Simulation summary

1. Al1 Sc1 Y1 (041) surface (Cmcm): r2SCAN+rVV10 work function φ 3.45 eV
2. rutile TiO2 (P42/mnm), neutral point defect Vac_O: DFT-r2SCAN total magnetic moment change ΔM upon vacancy formation 1.28 Bohr magnetons
3. AcAs5 (P21/m), (100) surface: DFT-r2SCAN adsorption energy of intact CH4 (r²SCAN) -0.19 eV
4. Al1 Mg4 (Immm): r2SCAN+rVV10 atomic volume 21.0 Å^3/atom
5. Hf1 Pd6 Pr1 (113) surface (P4/mmm): DFT-r2SCAN work function φ 3.95 eV
6. Ga2 O5 Zn2 (11-20) surface (R3m): band alignment (HSE06, as a correction to r2SCAN) HSE06 electron injection barrier from cubic SiC 0.31 eV, HSE06 VBO for holes coming from cubic SiC 0.44 eV, HSE06 barrier height min(Φe, Φh) from SiC (cubic) for the most stable surface orientation 0.31 eV
7. Ca1 Ce1 Ge2 (Cmcm): r2SCAN+rVV10 calculated electronic band gap 0.00 eV
8. Hf1 N4 Zr2 (Cmc21): DFT-r2SCAN ΔEf -1.81 eV atom⁻¹